We ran r2SCAN+rVV10 on α-As2BaZn2 and found that its total magnetic moment per atom is 0.00 μB/atom. We ran DFT-r2SCAN on rhombohedral La2LiRh3 (R-3m) and found that its total magnetic moment per atom is 0.00 μB/atom. When RhIrCu2 (R3m) is calculated with DFT-r2SCAN, the total magnetic moment per atom is 0.00 μB/atom. We ran DFT-r2SCAN on cubic BPbY3 (Pm-3m) and found that its total magnetic moment per atom is 0.00 μB/atom. We ran r2SCAN+rVV10 on monoclinic Br6Cs2Pb (P2_1/c) and found that its total magnetic moment per atom is 0.00 μB/atom. We ran r2SCAN+rVV10 on Sr8(CN2)Te7 (R-3m) and found that its total magnetic moment per atom is 0.00 μB/atom. When orthorhombic yttrium oxybromide (Pmmn) is calculated with DFT-r2SCAN, the total magnetic moment per atom is 0.00 μB/atom. We ran DFT-r2SCAN on tetragonal BPt3Sc (P4mm) and found that its total magnetic moment per atom is 0.00 μB/atom. When SmGa2Al2 (I4/mmm) is calculated with DFT-r2SCAN (remark: 4f moments left out), the total magnetic moment per atom is 0.00 μB/atom. When YNiCu (Imm2) is calculated with DFT-r2SCAN, the total magnetic moment per atom is 0.00 μB/atom. When hexagonal B4GdNb (P6/mmm) is calculated with DFT-r2SCAN, the total magnetic moment per atom is 1.17 μB/atom. When monoclinic cadmium orthotellurate (P2_1/c) is calculated with DFT-r2SCAN, the total magnetic moment per atom is 0.00 μB/atom. We ran DFT-r2SCAN on tetragonal IrLaMgSn2 (P4/nmm) and found that its total magnetic moment per atom is 0.00 μB/atom. When orthorhombic InIrSn (Fddd) is calculated with DFT-r2SCAN, the total magnetic moment per atom is 0.00 μB/atom. When rhombohedral ClF5Ra3 (R3m) is calculated with DFT-r2SCAN, the total magnetic moment per atom is 0.00 μB/atom. When V8Pt (I4/mmm) is calculated with DFT-PBE, the total magnetic moment per atom is 0.00 μB/atom. When tetragonal Cu2HfSi2 (I4/mmm) is calculated with DFT-r2SCAN, the total magnetic moment per atom is 0.00 μB/atom. When orthorhombic MoPRh (Pnma) is calculated with DFT-r2SCAN, the total magnetic moment per atom is 0.00 μB/atom. We ran DFT-r2SCAN on IrPt2B2 (R-3m) and found that its total magnetic moment per atom is 0.00 μB/atom. We ran DFT-r2SCAN on tetragonal AuPtTi (P4/nmm) and found that its total magnetic moment per atom is 0.00 μB/atom. When Na3MoO4Cl (P4/nmm) is calculated with r2SCAN+U, the total magnetic moment per atom is 0.00 μB/atom. When triclinic Nb3Sn7 (P-1) is calculated with r2SCAN+rVV10, the total magnetic moment per atom is 0.00 μB/atom. When tetragonal GeSe4Zn2 (I-42m) is calculated with r2SCAN+rVV10, the total magnetic moment per atom is 0.00 μB/atom. When orthorhombic BaSe4Y2 (Pnma) is calculated with r2SCAN+rVV10, the total magnetic moment per atom is 0.00 μB/atom.